DFT results

Ca1 F5 Ti1 in C2/c by r²SCAN+U+rVV10 (remark: the magnetic order is undecided) → largest atomic moment 0.69 μB, magnetisation 0.11 T, lead of parallel spins over the best other order 0.0 meV per magnetic atom
Ce1 Ni3 in Immm by r2SCAN meta-GGA → largest atomic moment 0.46 μB, magnetisation 0.03 T, size of the spin polarisation at Fermi level 28 %
C1 La6 Sn2 in Fm-3m by r2SCAN meta-GGA → largest atomic moment 0.09 μB, magnetisation 0.00 T, size of the spin polarisation at Fermi level 0.00 %
Cu2TaO4Cl in P-1 by r²SCAN+U+rVV10 → largest atomic moment 0.69 μB, magnetisation 0.00 T, lead of parallel spins over the best other order -10.1 meV per magnetic atom
Mn3Fe2GaGe2 in Cmcm by r2SCAN meta-GGA → largest atomic moment 3.51 μB, magnetisation 1.56 T, size of the spin polarisation at Fermi level 18 %, lead of parallel spins over the best other order 35 meV per magnetic atom
Mn15 N16 Ru1 in Im-3m by r2SCAN meta-GGA → largest atomic moment 3.31 μB, magnetisation 0.12 T, size of the spin polarisation at Fermi level 0.00 %, lead of parallel spins over the best other order -106 meV per magnetic atom
GdBi31O16Se32 in P1 by r²SCAN+rVV10 (remark: the magnetic order is undecided) → largest atomic moment 6.84 μB
Co1 Cu1 Ru1 in P3m1 by r2SCAN meta-GGA (remark: the magnetic order is undecided) → largest atomic moment 1.99 μB, magnetisation 0.00 T, size of the spin polarisation at Fermi level 0.00 %, lead of parallel spins over the best other order -1 meV per magnetic atom
Li1 Mg6 O13 V6 in R-3 by r2SCAN meta-GGA → largest atomic moment 2.05 μB, magnetisation 0.00 T, lead of parallel spins over the best other order -229.9 meV per magnetic atom
Mg1 O2 V1 in P2/c by r2SCAN meta-GGA → largest atomic moment 2.06 μB, magnetisation 0.00 T, lead of parallel spins over the best other order -404 meV per magnetic atom
C2 Gd1 O4 Ti4 in Cmcm by r2SCAN meta-GGA (remark: the magnetic order is undecided) → largest atomic moment 6.85 μB, magnetisation 0.68 T, size of the spin polarisation at Fermi level 4 %, lead of parallel spins over the best other order 0.0 meV per magnetic atom
Cu15O16 in C2/m by r2SCAN meta-GGA → largest atomic moment 0.58 μB, magnetisation 0.01 T, size of the spin polarisation at Fermi level 34 %